Calculated properties

orthorhombic Fr2CuAgTiSe4 (space group C222); PBEsol; cell volume per atom 28.7 A^3/atom
Rb4NaH5 (space group R-3m); optB88-vdW; ΔHf -0.12 eV per atom
orthorhombic Ti4CN3 (space group Pmmm); r2SCAN; cell volume per atom 9.7 A^3/atom
tetragonal Ag4Zn2Al (space group I4/mmm); r2SCAN; volumetric mass density 8.110 g/cc; mean NN distance 2.738 angstrom; lattice constant a 5.715 angstrom; c lattice constant 7.388 angstrom; average Ag-site bond length (6 nearest neighbors) 2.738 angstrom
monoclinic Pb6S5Se (space group C2/m); PBEsol; lowest Γ-point phonon frequency excluding acoustic modes (imaginary reported as negative) 45.55 1/cm; orientation-averaged phonon thermal conductivity at 300 K 1.524 W m-1 K-1; directionally averaged lattice thermal conductivity at 300 K without isotope scattering 1.525 W m-1 K-1
tetragonal ZnGa2SnN4 (space group I-4); r2SCAN; electron effective mass m* 0.12 m0
MnCo2Al3 (space group P4/mmm); PBEsol; elastic modulus C13 131.6 GPa; elastic modulus C33 224.2 GPa; elastic modulus C44 150.4 GPa; maximum local spin moment 1.958 μ_B; νH 0.242; vL (polycrystal) 7.286 km/s
orthorhombic Au2Ni3AgIn2 (space group C222); PBEsol; K0 153 GPa
Ru2CuAl (space group P4mm); PBEsol; elastic modulus C13 195.6 GPa; elastic modulus C33 240.2 GPa; elastic modulus C44 171.3 GPa; direction-averaged Drude plasma frequency 3.051 eV; intraband plasma frequency ωp (E ∥ ab) 3.268 eV; intraband plasma frequency ωp (E ∥ c) 2.563 eV
cubic ZrAuGa (space group F-43m), uniaxial [001] strain of +1.5%; PBEsol on HSE06 bands + SOC; orientation-averaged electron mobility at 300 K 397.0 cm²/Vs; electron mobility along the stress direction at 300 K 440.2 cm²/Vs; mean electron mobility transverse to the applied stress at 300 K 375.4 cm²/Vs; Tr(μh)/3 at T = 300 K 86.95 cm²/Vs; 300 K mobility of holes averaged over directions perpendicular to the stress 94.05 cm²/Vs
HP-Bi2O3 (space group P31c), +1.6% biaxial strain in the (10-10) plane; PBEsol; lowest Γ-point phonon frequency excluding acoustic modes (imaginary reported as negative) 39.68 1/cm; ⟨ε∞⟩ 7.507; long-wavelength index of refraction (isotropic average) 2.740 [expt.: unstrained Bi2O3 (P21/c): refractive index = 2.45 (at 589 nm)]
orthorhombic HfAuIn (space group Cmcm); optB86b-vdW (remark: doubtful: it includes the strain energy of another functional's geometry); relative energy E_rel (reference: F-43m structure) 46.36 meV per atom
hexagonal YTlSSe (space group P-6m2), uniaxial [0001] strain of -1.2%; LC-ωPBE; computed band-gap energy 5.92 eV
trigonal Al4SeS3Cl4 (space group P3m1); PET-OMAD-S+D3(BJ) (machine-learned potential); GH 15.11 GPa; VRH Young's modulus 38.70 GPa; elastic modulus C11 83.65 GPa; elastic modulus C12 26.50 GPa; elastic modulus C13 8.29 GPa; elastic modulus C33 38.15 GPa
trigonal CdZnTe2 (space group P3m1); r2SCAN+rVV10; cell volume per atom 33.6 A^3/atom
trigonal BaHfV2O8 (space group P-3m1), (10-10) in-plane biaxial strain of +1%; HSE06; computed direct band gap 4.554 eV
Ag2Pd2SnSb (space group P4mm); MACE-MPA-0 (machine-learned potential) (remark: without LO-TO splitting); highest phonon wavenumber at q = 0 (without LO–TO splitting) 147 1/cm
trigonal Zr3S5Te (space group P3m1), uniaxial [11-20] strain of +1.5%; rVV10; cell volume per atom 24.6 A^3/atom
Sn2GeSi5 (space group P-42m); r2SCAN; harmonic average of the effective mass of holes over crystal directions 0.156 m0
Ba2SiO4 (space group Fddd), on the lattice of Sr2SiO4; MS0; computed direct band gap 5.155 eV
trigonal SrCaAu2Ga2 (space group P-3m1); PBEsol; cell volume per atom 22.5 A^3/atom
rhombohedral CsRbK2CdAs2 (space group R3m); PBEsol; cell volume per atom 40.9 A^3/atom
monoclinic Pb3HgTe4 (space group Pm); r2SCAN (remark: without LO-TO splitting); highest phonon wavenumber at q = 0 (without LO–TO splitting) 130 1/cm
trigonal LiRhS2 (space group P-3m1); PBEsol; electron effective mass m* 0.60 m0